VASP (PBEsol with hybrid band edges) gives 4H-SiC, doped with 10^19.85 cm⁻³ Al, grown at 1800 °C with anion share 1 (remark: in holes, at the solubility limit) a log₁₀ of the upper limit on doping in cm⁻³ of 17.36. DFT-r2SCAN gives CsPbZrF7 (Cmc21) a computed minimum vertical gap between the valence and conduction bands of 5.58 eV. Our DFT code (PBE) predicts that Rh<sub>3</sub>Ni/Rh(111) under −1% strain has a d-band centre (ε<sub>d</sub>) of -1.91 eV, a min. ΔE<sub>ex</sub> with the 2nd layer of -0.14 eV, an ORR overpotential of 1.41 V and an overpotential for HER of 0.37 V. DFT-r2SCAN predicts that Ge<sub>2</sub>LaNiZn (I4mm, no. 107) has a ρ of 7.33 g cm⁻³, a cohesive energy of 4.17 eV atom⁻¹ and a N(E<sub>F</sub>) of 0.319 per eV per atom. Our DFT code (PBEsol) predicts that Ge: the Ge(001) surface with 3 P and 3 H added, structure b509d9 has an E − E<sub>initial</sub> of 0.11 eV. DFT-PBE predicts that Heusler Au<sub>2</sub>InLa has a net magnetic moment μ of 0.00 μ_B/atom. DFT-r2SCAN predicts that AuCsH<sub>2</sub> (P4/mmm, no. 123) has an E<sub>form</sub> of -0.30 eV atom⁻¹. DFT-r2SCAN predicts that a (20-1) slab of Be<sub>4</sub>N<sub>12</sub>P<sub>6</sub>S (Cm, no. 8) (remark: may be polar) has a γ<sub>surf</sub> of 1.24 J/m². DFT-r2SCAN predicts that F<sub>3</sub>GaMg (Pm-3m, no. 221) has a net magnetic moment μ of 0.00 μ_B/atom. DFT-PBE gives Au<sub>4</sub>Ca<sub>3</sub> (Pmma, no. 51) a ρ of 8.61 g cm⁻³, a cohesive energy of 3.32 eV atom⁻¹ and a N(E<sub>F</sub>) of 0.42 per eV per atom. DFT-r2SCAN predicts that a (101) slab of Sb<sub>2</sub>SiTi<sub>5</sub> (I4/mcm, no. 140) has a work function of 3.81 eV. G0W0@r2SCAN gives defect chalcopyrite Ga<sub>2</sub>HgSe<sub>4</sub> a computed G₀W₀ gap of 1.98 eV. When it is measured, the band gap is 1.95 eV (300 K, unpolarized, optical absorption).